Simulation summary

An In atom (bonded to 6 O; 3.92 Å from the defect) at an O vacancy holding one H (charge -1; as H on metal; the missing O was bonded to 2 In and 1 Zn; nearest metals In at 1.8 Å, In at 1.8 Å, Zn at 2.0 Å, Ga at 3.0 Å and Ga at 3.4 Å) in InGaZnO4 (amorphous, quench rate = 3 K/ps) was studied in r2SCAN meta-GGA (remark: not checked against measurements; a learned potential made the glass; metals trap two of the electrons, and in HSE06 such forms are almost never as stable as charge +1; without the cell's charged background, about 0.2 eV higher per unit of positive charge; with the core hole its sign may differ), where its initial-state In 1s binding-energy shift (relative to its element's mean in the defect-free film) equals -0.10 eV and its initial-state In 1s binding-energy shift (relative to the same atom without the defect) equals 0.02 eV.